[HISS] ZrTaAu₈ (space group #65): volume = 18 Å³/atom
[HSE06] Ba3As2P4N8O6 (space group P-1), +2.4% uniaxial strain along [001]: volume = 14 Å³/atom